{"compound": "Si0.5Ge0.5(100)(2×1) with two Cl per dimer (one on each atom)", "system": "etch step (*Si)SiCl3 → *SiCl + SiCl2(g) (SiCl2 leaving; once the site has reacted with 2 Cl2), at the Si that starts bonded to Cl at 2.05, Cl at 2.05, Cl at 2.06 and Si at 2.46 Å, whose 2.06 Å bond breaks, whose 2.46 Å bond breaks, 1.22 nm² cell", "method": "r2SCAN+rVV10", "remark": "includes the strain of a crowded layer; may include the relief of strain in an etched pit; one random arrangement of the alloy", "new Si-Cl bond length in the product [angstrom]": 2.10}